Simulation summary

WTiO4 in Cmmm / PBEsol / lattice parameter a: 6.631 Å / unit-cell parameter b: 6.860 Å / c: 2.840 Å / mass density: 7.602 g/cm3 / nearest-neighbor distance averaged over all atoms: 1.971 Å / shortest Ti nearest-neighbour distance: 1.965 Å